Simulation summary

According to r²SCAN, a substitutional Cu impurity at the La site (CuLa) in a-LaO (atomic ratio La:O = 40:60) (mean over sites) (remark: the same calculation in HSE06 failed its lab check; a learned potential made the glass) has a (2-/-) CTL above the VBM of 1.46 eV. According to HSE06, the As vacancy (VAs) in In4As3P in Pmm2 (site 1c at 0.5 0 0.25) has a (+/3+) CTL above the VBM of 0.18 eV, a (+/3+) CTL below the CBM of 0.45 eV, a (0/+) CTL above the VBM of 0.64 eV and a (0/+) CTL below the CBM of 0.00 eV. At the DD-RSH-CAM level, Te vacancy in PbSnTe2 in R-3m (remark: further charges may be stable) shows a (0/2+) CTL above the VBM of 0.28 eV and a (0/2+) CTL below the CBM of 0.15 eV. At the r2SCAN with HSE06 band edges level, a Ba antisite on the Bi site (BaBi) in monoclinic Ba2BiSbO6 shows a (-/0) CTL above the VBM of 0.01 eV and a (-/0) CTL below the CBM of 2.80 eV. According to r2SCAN with HSE06 band edges, the O vacancy (VO) in Sr3ZnPdO6 in R-3c has a (2-/-) CTL above the VBM of 3.15 eV and a (2-/-) CTL below the CBM of 0.68 eV. At the HSE06 level, H at an interstitial site (H_i) in Ag2BeGeSe4 in I-4 shows a (-/+) CTL above the VBM of 1.27 eV and a (-/+) CTL below the CBM of 0.43 eV. At the HSE06 level, a Se antisite on the Bi site (SeBi) in rhombohedral AgBiSe2 (remark: further charges may be stable) shows a (-/+) CTL above the VBM of 0.21 eV and a (-/+) CTL below the CBM of 0.51 eV. According to r2SCAN with HSE06 band edges, Nb on Hf's site in Li2HfO3 in C2/c has a (0/+) CTL above the VBM of 4.43 eV, a (0/+) CTL below the CBM of 1.59 eV, a (-/0) CTL above the VBM of 4.81 eV, a (-/0) CTL below the CBM of 1.21 eV, a (2-/-) CTL above the VBM of 5.34 eV and a (2-/-) CTL below the CBM of 0.68 eV. According to r2SCAN+rVV10 with HSE06 band edges, Te on Bi's site in Ba4Bi2O in I4mm (site 2a at 0 0 0.53) (remark: further charges may be stable) has a (0/+) CTL above the VBM of 1.06 eV. According to DD-RSH-CAM, S vacancy in Sb2SeS2 in R-3m (remark: further charges may be stable) has a (0/2+) CTL above the VBM of 0.72 eV and a (0/2+) CTL below the CBM of 0.04 eV. At the DD-RSH-CAM level, a substitutional Ge impurity at the P site (GeP) in B6P in R-3m shows a (-/0) CTL above the VBM of 0.74 eV and a (-/0) CTL below the CBM of 2.62 eV. According to HSE06, the Se vacancy (VSe) in AgCuHgSiSe4 in I-4 has a (0/2+) CTL above the VBM of 0.34 eV and a (0/2+) CTL below the CBM of 0.51 eV. At the r2SCAN with HSE06 band edges level, a substitutional Nb impurity at the Zr site (NbZr) in Mg6ZrO8 in Fm-3m (remark: The perfect crystal gains by a distortion that a defect or a carrier set off in another calculation, so it is probably unstable at 0 K, and these numbers are for the undistorted form) shows a (0/+) CTL above the VBM of 4.50 eV, a (0/+) CTL below the CBM of 1.71 eV, a (-/0) CTL above the VBM of 5.54 eV and a (-/0) CTL below the CBM of 0.67 eV. At the DD-RSH-CAM level, H at an interstitial site (H_i) in Bi2MgSe4 in R-3m shows a (-/+) CTL above the VBM of 0.93 eV and a (-/+) CTL below the CBM of 0.28 eV. At the HSE06 level, F on O's site next to N on O's site in rhombohedral LaAlO3 in R-3c shows a (4+/5+) CTL above the VBM of 0.69 eV, a (4+/5+) CTL below the CBM of 4.77 eV, a (0/+) CTL above the VBM of 1.87 eV and a (0/+) CTL below the CBM of 3.59 eV. At the HSE06 level, a Sb antisite on the Ga site (SbGa) in GaSb shows a (+/2+) CTL above the VBM of 0.37 eV, a (+/2+) CTL below the CBM of 0.50 eV, a (0/+) CTL above the VBM of 0.84 eV and a (0/+) CTL below the CBM of 0.03 eV. According to DD-RSH-CAM, a Se antisite on the Pb site (SePb) in rock-salt PbSe in Fm-3m (remark: further charges may be stable) has a (2-/0) CTL above the VBM of 0.10 eV and a (2-/0) CTL below the CBM of 0.42 eV. At the HSE06 level, the B-Al pair (BSi–AlSi) in Si shows a (2-/-) CTL above the VBM of 0.43 eV and a (2-/-) CTL below the CBM of 0.72 eV. At the HSE06 level, a substitutional Al impurity at the Zn site (AlZn) in Rb2Zn2AsP in P-6m2 (site 1f at 2/3 1/3 0.5) shows a (0/+) CTL above the VBM of 1.03 eV and a (0/+) CTL below the CBM of 0.15 eV. According to r2SCAN with HSE06 band edges, interstitial O in BaSi2O5 in C2/c has a (+/2+) CTL above the VBM of 0.31 eV. According to DD-RSH-CAM, O on Sb's site in Ga2SbP in I-42d has a (-/+) CTL above the VBM of 0.71 eV and a (-/+) CTL below the CBM of 0.92 eV. According to r2SCAN with HSE06 band edges, a Nb self-interstitial (Nb_i) in t-LaNbO4 (remark: further charges may be stable) has a (3+/5+) CTL above the VBM of 2.65 eV, a (3+/5+) CTL below the CBM of 3.13 eV, a (2+/3+) CTL above the VBM of 3.40 eV, a (2+/3+) CTL below the CBM of 2.38 eV, a (+/2+) CTL above the VBM of 3.62 eV and a (+/2+) CTL below the CBM of 2.15 eV. According to HSE06, H at an interstitial site (H_i) in a-WO (atomic ratio W:O = 25:75) (mean over sites) (remark: this method failed its lab check; a learned potential made the glass; the carrier often lies away from the defect) has a (0/+) CTL above the VBM of 3.42 eV, a (0/+) CTL below the CBM of 0.35 eV, a (-/0) CTL above the VBM of 3.50 eV, a (-/0) CTL below the CBM of 0.26 eV, a (-/+) CTL above the VBM of 3.46 eV and a (-/+) CTL below the CBM of 0.31 eV. According to HSE06, W on Ta's site in TlTaS3 in Pnma has a (0/+) CTL above the VBM of 0.63 eV, a (0/+) CTL below the CBM of 0.46 eV, a (-/0) CTL above the VBM of 1.00 eV and a (-/0) CTL below the CBM of 0.09 eV.